Computed values

Task: estimate the revPBE result for the (10-11) surface of ilmenite CdTiO3 (R-3) (8.7 Å film).
Answer: ionization potential 5.70 eV

Q: What does HSE06@PBE give for a hexagonal Ge3Si(10-10) slab (P63mc) (10.2 Å thick hydrogen-passivated film)?
A: The electron affinity is 3.29 eV.

Task: estimate the rev-vdW-DF2 result for the (010) facet of orthorhombic Ta2O5 (tantalum oxide) (Pmmn) (6.5 Å slab).
Answer: ionization potential 5.81 eV

Task: estimate the DFT-PBEsol result for a C54 TiSi2(001) slab (4.2 Å slab).
Answer: density of states within about 0.2 eV of the Fermi level 0.775 states/eV per atom

Q: What does SevenNet-l3i5 (machine-learned potential) give for monoclinic Cu2InAlO4 (copper indium aluminum oxide) (C2/m)?
A: The formation energy is -1.56 eV per atom.

Task: estimate the DFT-PBEsol result for Sn at the Al position (Sn_Al) (next to 3 As and 1 P) in trigonal Al3PAs2 (P3m1) (doped with 3.7% tin).
Answer: lattice constant a 3.975 Å, lattice constant c 9.742 Å, mean distance from the doped site to its 4 nearest neighbours 2.582 Å and change in volume per atom 0.660 %

Q: What does DFT-PBE give for Ga4SbP3 (P-43m)?
A: The formation energy is -0.30 eV per atom.

Q: What does DFT-PBE give for trigonal Si4Ge3C (P3m1)?
A: The density of states within about 0.4 eV of the Fermi level is 0.130 states/eV per atom.